Mo in Im-3m, cubic, cleavage fracture on a (100) plane decorated with Bi_Mo substitutional defects, 2.52 Bi per nm² or 1 per 4 primitive cells of the plane, neutral cell, cut between atomic planes 1.58 Å apart; r2SCAN+rVV10 on r2SCAN geometries (remark: not checked against measurements; r2SCAN probably overstates the clean faces' magnetism); ideal work of separation to form two relaxed surfaces: 5.67 J/m²